r2SCAN run on HfIrZn (001) surface (Cmcm) finished: E_surf = 1.95 J/m2
r²SCAN+rVV10 run on TaI4 (tantalum tetraiodide) (C2/m), (100) surface finished: E_surf = 0.17 J/m2
r²SCAN+rVV10 run on Pd3Pb2Sb (P63/mmc), (10-10) surface finished: E_surf = 0.98 J/m2
r²SCAN+D4 run on Bi10Te3 (R-3m), (10-14) surface finished: E_surf = 0.45 J/m2
r2SCAN run on Ni7PdSi8 (P-1), (11-2) surface, no spin finished: E_surf = 1.74 J/m2
r²SCAN+U run on MgV2O6 (magnesium metavanadate) (P-1), (010) surface finished: E_surf = 0.52 J/m2
r²SCAN+rVV10 run on Cu2MgS3SeSi (110) surface (Pmn21) finished: E_surf = 0.49 J/m2
r2SCAN run on Ca2PdGa7 (P-4m2), (112) surface finished: E_surf = 0.81 J/m2